DFT results

- the reaction Ir(acac)3* → Ir(acac)2* + acac* on Ir(111) precovered with 5.0 O per nm², 1.61 nm² cell, acac: acetylacetonate: harmonic transition-state theory on r2SCAN+rVV10//rev-vdW-DF2 (remark: the same calculation in rev-vdW-DF2 missed its lab check on clean surfaces' barriers; DFT didn't follow the whole path; may be too fast, as any rise to the separated fragments isn't counted) log10 of the forward rate coefficient in s⁻¹ at 200 °C -0.7, log10 of the forward rate coefficient in s⁻¹ at 300 °C 1.9, log10 of the forward rate coefficient in s⁻¹ at 400 °C 3.7
- loss of one H atom from adsorbed MoO2(C2H5)I to the Mo(110) surface, leaving MoO2(C2H4)I* and H*: harmonic transition-state theory on optB88-vdW//rev-vdW-DF2 (remark: the same calculation in rev-vdW-DF2 missed its lab check on barriers) log10 of the forward rate coefficient in s⁻¹ at 200 °C 6.6, log10 of the forward rate coefficient in s⁻¹ at 300 °C 7.6, log10 of the forward rate coefficient in s⁻¹ at 400 °C 8.3, log10 of the backward rate constant in site⁻¹ s⁻¹ at 300 °C and unit coverages 2.8
- fragmentation of adsorbed SiF2N(CH3)2 into N(CH3)2 and SiF2 adspecies on Si-terminated CoSi2(111): harmonic transition-state theory on rev-vdW-DF2 (remark: this method missed its lab check on barriers) log10 of the forward rate coefficient in s⁻¹ at 200 °C 3.8, log10 of the forward rate coefficient in s⁻¹ at 300 °C 5.5, log10 of the forward rate coefficient in s⁻¹ at 400 °C 6.7, log10 of the backward rate constant in site⁻¹ s⁻¹ at 300 °C and unit coverages 10.1
- formation of Cu(acac)* and CH3C(O)CHC(CH2)O* from the adsorbed acetylacetonato complex Cu(CH3C(O)CHC(CH2)O)(acac) on Cu(111), acac: acetylacetonate: harmonic transition-state theory on rev-vdW-DF2 (remark: this method missed its lab check on barriers) log10 of the forward rate coefficient in s⁻¹ at 200 °C 7.1, log10 of the forward rate coefficient in s⁻¹ at 300 °C 8.0, log10 of the forward rate coefficient in s⁻¹ at 400 °C 8.6, log10 of the backward rate constant in site⁻¹ s⁻¹ at 300 °C and unit coverages 10.4
- reaction Co(CH3CH(CH2)CH3)(tmeda)Cl* + H* → Co(tmeda)Cl* + CH3CH(CH3)CH3* on Al/Co-terminated CoAl(110), tmeda: tetramethylethylenediamine: harmonic transition-state theory on RPBE//rev-vdW-DF2 (remark: a bond is so stretched that an adsorbate may be little more than its pieces; may include the slab's own magnetism; the barrier may be far too high, as the path may not begin at the reactant's lowest pose; the path may not begin at the reactant's pose; further bonds break past the saddle) log10 of the forward rate constant in site⁻¹ s⁻¹ at 200 °C and unit coverages 3.9, log10 of the forward rate constant in site⁻¹ s⁻¹ at 300 °C and unit coverages 5.5, log10 of the forward rate constant in site⁻¹ s⁻¹ at 400 °C and unit coverages 6.7
- the reaction CH3N(CH)CH3* → CH3N(C)CH3* + H* on W(110): harmonic transition-state theory on optB88-vdW//rev-vdW-DF2 (remark: the same calculation in rev-vdW-DF2 missed its lab check on barriers) log10 of the forward rate coefficient in s⁻¹ at 200 °C 10.0, log10 of the forward rate coefficient in s⁻¹ at 300 °C 10.6, log10 of the forward rate coefficient in s⁻¹ at 400 °C 11.1, log10 of the backward rate constant in site⁻¹ s⁻¹ at 300 °C and unit coverages 4.7
- the reaction Rh(CH2CHCH2)3* + O* → Rh(CH2CHCH2)2* + CH2CHCH2O* on Rh(111): harmonic transition-state theory on RPBE//rev-vdW-DF2 (remark: a lower path, on which other bonds change too, may exist; only an estimate, as no saddle converged) log10 of the forward rate constant in site⁻¹ s⁻¹ at 200 °C and unit coverages 10.9, log10 of the forward rate constant in site⁻¹ s⁻¹ at 300 °C and unit coverages 11.2, log10 of the forward rate constant in site⁻¹ s⁻¹ at 400 °C and unit coverages 11.4, log10 of the backward rate constant in site⁻¹ s⁻¹ at 300 °C and unit coverages 3.3
- Mo(HF)(NH)F3* dissociation to Mo(NH)F3* + HF* on β-Mo2N(001) (Mo/N termination): harmonic transition-state theory on r2SCAN+rVV10//rev-vdW-DF2 (remark: the same calculation in rev-vdW-DF2 missed its lab check on barriers) log10 of the forward rate coefficient in s⁻¹ at 200 °C 10.8, log10 of the forward rate coefficient in s⁻¹ at 300 °C 11.1, log10 of the forward rate coefficient in s⁻¹ at 400 °C 11.3, log10 of the backward rate constant in site⁻¹ s⁻¹ at 300 °C and unit coverages 10.1
- loss of one H atom from adsorbed CH3CHCH2 to the Ru(0001) surface, leaving CH2CHCH2* and H*: harmonic transition-state theory on RPBE//rev-vdW-DF2 log10 of the forward rate coefficient in s⁻¹ at 200 °C 9.0, log10 of the forward rate coefficient in s⁻¹ at 300 °C 9.8, log10 of the forward rate coefficient in s⁻¹ at 400 °C 10.3, log10 of the backward rate constant in site⁻¹ s⁻¹ at 300 °C and unit coverages 8.0, reactive sticking coefficient at 300 °C (log10) -4.6
- SiClF2* -> SiF2* + Cl* on RhSi(011) with the MnP structure, Si-terminated, in the b < a < c setting: harmonic transition-state theory on RPBE//rev-vdW-DF2 (remark: no saddle was found on the path) log10 of the forward rate coefficient in s⁻¹ at 200 °C 13.0, log10 of the forward rate coefficient in s⁻¹ at 300 °C 13.1, log10 of the forward rate coefficient in s⁻¹ at 400 °C 13.1, log10 of the backward rate constant in site⁻¹ s⁻¹ at 300 °C and unit coverages 8.3
- reaction Sc(Me-amd)* → Sc* + Me-amd* on Al/Sc-terminated Al3Sc(111), Me-amd: N,N'-dimethylacetamidinate: harmonic transition-state theory on r2SCAN+rVV10//rev-vdW-DF2 (remark: the same calculation in rev-vdW-DF2 missed its lab check on barriers) log10 of the forward rate coefficient in s⁻¹ at 200 °C -9.9, log10 of the forward rate coefficient in s⁻¹ at 300 °C -6.1, log10 of the forward rate coefficient in s⁻¹ at 400 °C -3.5, log10 of the backward rate constant in site⁻¹ s⁻¹ at 300 °C and unit coverages 5.5
- fragmentation of adsorbed COOH into CO and OH adspecies on Si-terminated Mo5Si3(110): harmonic transition-state theory on rev-vdW-DF2 (remark: this method missed its lab check on barriers) log10 of the forward rate coefficient in s⁻¹ at 200 °C 9.3, log10 of the forward rate coefficient in s⁻¹ at 300 °C 10.0, log10 of the forward rate coefficient in s⁻¹ at 400 °C 10.5, log10 of the backward rate constant in site⁻¹ s⁻¹ at 300 °C and unit coverages 0.1
- the reaction CH3CHCH2* → CH2CHCH2* + H* on Si-terminated IrSi(011) (axes b < a < c): harmonic transition-state theory on optB88-vdW//rev-vdW-DF2 (remark: the same calculation in rev-vdW-DF2 missed its lab check on barriers) log10 of the forward rate coefficient in s⁻¹ at 200 °C 7.8, log10 of the forward rate coefficient in s⁻¹ at 300 °C 8.8, log10 of the forward rate coefficient in s⁻¹ at 400 °C 9.5, log10 of the backward rate constant in site⁻¹ s⁻¹ at 300 °C and unit coverages 7.7, reactive sticking coefficient at 300 °C (log10) -0.4
- formation of Al(CH3CH(CH2)CH3)* and I* from Al(CH3CH(CH2)CH3)I* on the Al-terminated (110) facet of Al3Ti: harmonic transition-state theory on r2SCAN+rVV10//rev-vdW-DF2 (remark: the same calculation in rev-vdW-DF2 missed its lab check on barriers) log10 of the forward rate coefficient in s⁻¹ at 200 °C 11.1, log10 of the forward rate coefficient in s⁻¹ at 300 °C 11.3, log10 of the forward rate coefficient in s⁻¹ at 400 °C 11.4, log10 of the backward rate constant in site⁻¹ s⁻¹ at 300 °C and unit coverages 12.1
- Al(CH₃CH(CH₂)CH₃)Cl₂* → AlCl₂* + CH₃CH(CH₂)CH₃* on the Al-terminated Al₃Ta(110) surface: harmonic transition-state theory on rev-vdW-DF2 (remark: this method missed its lab check on barriers) log10 of the forward rate coefficient in s⁻¹ at 200 °C 6.8, log10 of the forward rate coefficient in s⁻¹ at 300 °C 7.8, log10 of the forward rate coefficient in s⁻¹ at 400 °C 8.5, log10 of the backward rate constant in site⁻¹ s⁻¹ at 300 °C and unit coverages 12.3, reactive sticking coefficient at 300 °C (log10) 0.0
- CHCCHC* dissociation to CCHCC* + H* on the IrAl(110) surface exposing both Al and Ir: harmonic transition-state theory on RPBE//rev-vdW-DF2 (remark: a much lower path may exist) log10 of the forward rate coefficient in s⁻¹ at 200 °C 2.6, log10 of the forward rate coefficient in s⁻¹ at 300 °C 4.6, log10 of the forward rate coefficient in s⁻¹ at 400 °C 6.0, log10 of the backward rate constant in site⁻¹ s⁻¹ at 300 °C and unit coverages 5.3
- N2* cracking to 2 atomic N* on a RhAl(110) slab with an Al/Rh mixed termination: harmonic transition-state theory on RPBE//rev-vdW-DF2 (remark: a much lower path may exist) log10 of the forward rate coefficient in s⁻¹ at 200 °C -26.0, log10 of the forward rate coefficient in s⁻¹ at 300 °C -19.4, log10 of the forward rate coefficient in s⁻¹ at 400 °C -14.8, log10 of the backward rate constant in site⁻¹ s⁻¹ at 300 °C and unit coverages -6.8, reactive sticking coefficient at 300 °C (log10) -33.7
- reaction Cu(hfac)2* → Cu(CF3C(O)CC(CF3)O)(hfac)* + H* on Al-terminated θ-CuAl2(001), hfac: hexafluoroacetylacetonate: harmonic transition-state theory on r2SCAN+rVV10//rev-vdW-DF2 (remark: the same calculation in rev-vdW-DF2 missed its lab check on barriers; the surface itself rearranges; it probably has a faster way to split) log10 of the forward rate coefficient in s⁻¹ at 200 °C -12.5, log10 of the forward rate coefficient in s⁻¹ at 300 °C -8.1, log10 of the forward rate coefficient in s⁻¹ at 400 °C -4.9, log10 of the backward rate constant in site⁻¹ s⁻¹ at 300 °C and unit coverages -1.2, reactive sticking coefficient at 300 °C (log10) 0.0
- reaction cyclo[CH(Si)CHCHCHCH]* → (Cp)* + Si* on Si/Ti-terminated C54-TiSi2(131) (axes a < b < c): harmonic transition-state theory on r2SCAN+rVV10//rev-vdW-DF2 (remark: the same calculation in rev-vdW-DF2 missed its lab check on barriers; the saddle is mainly another motion than the bond's breaking) log10 of the forward rate coefficient in s⁻¹ at 200 °C 10.6, log10 of the forward rate coefficient in s⁻¹ at 300 °C 10.9, log10 of the forward rate coefficient in s⁻¹ at 400 °C 11.1, log10 of the backward rate constant in site⁻¹ s⁻¹ at 300 °C and unit coverages 2.3
- SiI2CH2CHCH2* → SiICH2CHCH2* + I* on the Si-terminated NiSi2(111) surface: harmonic transition-state theory on RPBE//rev-vdW-DF2 log10 of the forward rate coefficient in s⁻¹ at 200 °C 6.5, log10 of the forward rate coefficient in s⁻¹ at 300 °C 7.6, log10 of the forward rate coefficient in s⁻¹ at 400 °C 8.4, log10 of the backward rate constant in site⁻¹ s⁻¹ at 300 °C and unit coverages 4.1
- SiCl4* dissociation to SiCl3* + Cl* on Ni-terminated δ-Ni2Si(100) (cell axes ordered b < a < c): harmonic transition-state theory on r2SCAN+rVV10//rev-vdW-DF2 (remark: the same calculation in rev-vdW-DF2 missed its lab check on barriers; the saddle is mainly another motion than the bond's breaking) log10 of the forward rate coefficient in s⁻¹ at 200 °C 7.9, log10 of the forward rate coefficient in s⁻¹ at 300 °C 8.7, log10 of the forward rate coefficient in s⁻¹ at 400 °C 9.3, log10 of the backward rate constant in site⁻¹ s⁻¹ at 300 °C and unit coverages -1.9, reactive sticking coefficient at 300 °C (log10) 0.0
- reaction of adsorbed TiF4 with adsorbed AlH3 to give adsorbed AlH3F and adsorbed TiF3 on Al-terminated γ-TiAl(110): harmonic transition-state theory on optB88-vdW//rev-vdW-DF2 (remark: the same calculation in rev-vdW-DF2 missed its lab check on barriers) log10 of the forward rate constant in site⁻¹ s⁻¹ at 200 °C and unit coverages 6.7, log10 of the forward rate constant in site⁻¹ s⁻¹ at 300 °C and unit coverages 7.8, log10 of the forward rate constant in site⁻¹ s⁻¹ at 400 °C and unit coverages 8.6
- PF* dissociation into F* + P* over Si-terminated PtSi(011) (axis order b < a < c): harmonic transition-state theory on rev-vdW-DF2 (remark: this method missed its lab check on barriers) log10 of the forward rate coefficient in s⁻¹ at 200 °C 8.9, log10 of the forward rate coefficient in s⁻¹ at 300 °C 9.5, log10 of the forward rate coefficient in s⁻¹ at 400 °C 9.9, log10 of the backward rate constant in site⁻¹ s⁻¹ at 300 °C and unit coverages -1.5
- CH2CC* dissociation to CHCC* + H* on the CoSi(100) surface exposing both Co and Si: harmonic transition-state theory on RPBE//rev-vdW-DF2 log10 of the forward rate coefficient in s⁻¹ at 200 °C 2.9, log10 of the forward rate coefficient in s⁻¹ at 300 °C 4.6, log10 of the forward rate coefficient in s⁻¹ at 400 °C 5.8, log10 of the backward rate constant in site⁻¹ s⁻¹ at 300 °C and unit coverages 7.4
- the reaction CH3Cl* → CH3* + Cl* on Si-terminated Mo3Si(110): harmonic transition-state theory on rev-vdW-DF2 (remark: this method missed its lab check on barriers) log10 of the forward rate coefficient in s⁻¹ at 200 °C 3.0, log10 of the forward rate coefficient in s⁻¹ at 300 °C 4.6, log10 of the forward rate coefficient in s⁻¹ at 400 °C 5.8, log10 of the backward rate constant in site⁻¹ s⁻¹ at 300 °C and unit coverages -6.6, reactive sticking coefficient at 300 °C (log10) -6.5
- the reaction Al(C2H5)(dmap)* → Al(dmap)* + C2H5* on Al/Ni-terminated NiAl(110), dmap: 1-dimethylamino-2-propoxide: harmonic transition-state theory on r2SCAN+rVV10//rev-vdW-DF2 (remark: the same calculation in rev-vdW-DF2 missed its lab check on barriers) log10 of the forward rate coefficient in s⁻¹ at 200 °C 2.0, log10 of the forward rate coefficient in s⁻¹ at 300 °C 3.8, log10 of the forward rate coefficient in s⁻¹ at 400 °C 5.1, log10 of the backward rate constant in site⁻¹ s⁻¹ at 300 °C and unit coverages 10.1
- the reaction Mo(CH3NCH2)* → Mo* + CH3NCH2* on Si-terminated tetragonal MoSi2(112): harmonic transition-state theory on r2SCAN+rVV10//rev-vdW-DF2 (remark: the same calculation in rev-vdW-DF2 missed its lab check on barriers; no saddle was found on the path) log10 of the forward rate coefficient in s⁻¹ at 200 °C -2.3, log10 of the forward rate coefficient in s⁻¹ at 300 °C 0.7, log10 of the forward rate coefficient in s⁻¹ at 400 °C 2.8, log10 of the backward rate constant in site⁻¹ s⁻¹ at 300 °C and unit coverages 8.1
- reaction CH3N(C)CH2CNCH* + O* → CH3N(C)CH2CNC* + OH* on the Ni(111) surface: harmonic transition-state theory on r2SCAN+rVV10//rev-vdW-DF2 (remark: the same calculation in rev-vdW-DF2 missed its lab check on barriers) log10 of the forward rate constant in site⁻¹ s⁻¹ at 200 °C and unit coverages 1.8, log10 of the forward rate constant in site⁻¹ s⁻¹ at 300 °C and unit coverages 3.9, log10 of the forward rate constant in site⁻¹ s⁻¹ at 400 °C and unit coverages 5.3, log10 of the backward rate constant in site⁻¹ s⁻¹ at 300 °C and unit coverages 2.4
- CH2C(CH2)N* → CH2C(CH)N* + H* on the Si-terminated TaSi2(10-12) surface: harmonic transition-state theory on r2SCAN+rVV10//rev-vdW-DF2 (remark: the same calculation in rev-vdW-DF2 missed its lab check on barriers; the surface itself rearranges) log10 of the forward rate coefficient in s⁻¹ at 200 °C 3.8, log10 of the forward rate coefficient in s⁻¹ at 300 °C 5.4, log10 of the forward rate coefficient in s⁻¹ at 400 °C 6.6, log10 of the backward rate constant in site⁻¹ s⁻¹ at 300 °C and unit coverages 4.9
- reaction Ru(acac)(CO)* → Ru(CO)* + acac* on Al-terminated RuAl(100), acac: acetylacetonate: harmonic transition-state theory on r2SCAN+rVV10//rev-vdW-DF2 (remark: the same calculation in rev-vdW-DF2 missed its lab check on barriers) log10 of the forward rate coefficient in s⁻¹ at 200 °C 4.6, log10 of the forward rate coefficient in s⁻¹ at 300 °C 6.3, log10 of the forward rate coefficient in s⁻¹ at 400 °C 7.6, log10 of the backward rate constant in site⁻¹ s⁻¹ at 300 °C and unit coverages 13.1
- the reaction NH3* + O* → NH2* + OH* on Si-terminated NbSi2(10-12): harmonic transition-state theory on RPBE//rev-vdW-DF2 (remark: the surface itself rearranges; the barrier may be too low, as DFT didn't follow the whole path) log10 of the forward rate constant in site⁻¹ s⁻¹ at 200 °C and unit coverages 6.1, log10 of the forward rate constant in site⁻¹ s⁻¹ at 300 °C and unit coverages 7.1, log10 of the forward rate constant in site⁻¹ s⁻¹ at 400 °C and unit coverages 7.9
- reaction NH3* + O* → NH2* + OH* on the Co(0001) surface: harmonic transition-state theory on rev-vdW-DF2 (remark: this method missed its lab check on barriers; a lower minimum lies just before the saddle) log10 of the forward rate constant in site⁻¹ s⁻¹ at 200 °C and unit coverages 4.0, log10 of the forward rate constant in site⁻¹ s⁻¹ at 300 °C and unit coverages 5.5, log10 of the forward rate constant in site⁻¹ s⁻¹ at 400 °C and unit coverages 6.6